Task: estimate the r2SCAN+rVV10 result for a (011) slab of CaAg2Te2 [#62].
Answer: surface formation energy 0.41 J/m^2

Q: What does r²SCAN give for a (001) slab of Nb2O5 (niobia) [#12] (remark: may be polar)?
A: The surface formation energy is 1.27 J/m^2.